We ran DFT-PBE on a neutral S vacancy in Pt3Bi2S2 (space group I213) (28-atom cell) and found that its average DOS within approximately ±0.4 eV of the Fermi level is 0.308 states/eV per atom.